Computed values

W4S5Se3 in Pm, Pm order with 46% unlike pairs | r2SCAN0 (remark: doubtful: it includes the strain energy of another functional's geometry) | total energy minus that of the Pm configuration in which 25% of pairs are unlike: -3.954 meV per atom